Calculated properties

Compound  Space group  System  Theory  EA [eV]
Cs2ZrCl6  Fm-3m  (110) surface, 14.6 Å film  DFT-HSE06  3.1
rhombohedral BiAsSe3  R3m, rhombohedral  nanosheet, layer count 2  r2SCAN+rVV10  5.0